Simulation summary

With PBEsol, we obtain for Ba₃Cu₆SiGe₂ (C2/m) (C2/m-ordered, unlike-pair fraction 67%) an atomic volume of 21 Å3/atom.